Simulation summary

| compound | space group | system | theory | remark | result |
|---|---|---|---|---|---|
| quartz (silica) | P3<sub>2</sub>21, #154 | C–H complex (C<sub>Si</sub>–H<sub>i</sub>), charge +1, atom: O with 1 C at 1.29 Å and 1 Si at 1.70 Å, 1.3 Å from the defect | r²SCAN ΔSCF | such values missed their lab check | O 1s core-level binding energy shift from the defect-free crystal 2.95 eV; initial-state contribution to the O 1s core-level shift relative to the perfect crystal 3.08 eV; screening contribution to the O 1s binding-energy shift with respect to the pristine crystal -0.13 eV |
| TiSi<sub>2</sub>(131) surface step CNH(ad) → CN(ad) + H(ad) (Strukturbericht C54, Si/Ti-terminated, cell edges a < b < c) | - | - | harmonic transition-state theory on RPBE//rev-vdW-DF2 | - | 200 °C forward rate constant, log10(k/s⁻¹) 4.1; 300 °C forward rate constant, log10(k/s⁻¹) 5.8; 400 °C forward rate constant, log10(k/s⁻¹) 6.9; log10(k<sub>rev</sub>/s⁻¹) at 300 °C, per site at unit coverages 5.3 |
| orthorhombic titanium monosilicide | Pnma, #62 | B diffusing interstitially, along [001], the slowest diffusion direction | PBEsol + harmonic transition-state theory on rescaled r²SCAN geometries and vibrations | not checked against measurements; most of the impurity would be trapped at vacancies, so a measured diffusivity would be lower | log10 diffusivity (m²/s, T = 100 °C) -34.3; log10 diffusivity (m²/s, T = 400 °C) -21.6; log10 diffusivity (m²/s, T = 800 °C) -15.7; activation energy for diffusion from the Arrhenius slope at 400 °C 2.10 eV; log10 of the diffusion pre-exponential factor D<sub>0</sub> (m²/s) at 400 °C -5.9 |
| 1T-nickel ditelluride | - | r²SCAN geometry | r²SCAN | without dispersion, so weakly bound layers or chains may lie too far apart | Sharvin conductance per unit area through the (0001) plane 0.500 ×10¹⁵ S/m²; Sharvin conductance per unit area through the (10-10) plane 0.497 ×10¹⁵ S/m²; Sharvin conductance per unit area through the (11-20) plane 0.508 ×10¹⁵ S/m²; Sharvin conductance per unit area through the (10-11) plane 0.490 ×10¹⁵ S/m² |